Simulation summary

When a tetragonal V5Mn4Fe2(1 0 5) slab [I4/mmm, no. 139] is calculated with r²SCAN, the γ_surf is 2.53 J/m2.
When ScMo3 [P4/nmm] is calculated with PBEsol, the shear modulus of elasticity is 81 GPa and the Young's modulus E is 206 GPa.
We ran optB86b-vdW on the (001) surface of HfBi [P4/nmm] and found that its E_vac − EF is 4.54 eV.
When triclinic Ca10Al3Ti4Ta3Si10O50 [P-1, no. 2] is calculated with r²SCAN, the mass density is 4.16 g/cm3, the formation energy ΔEcp relative to the most competing phases is 3 meV atom⁻¹ and the cohesive energy per atom is 6.58 eV per atom.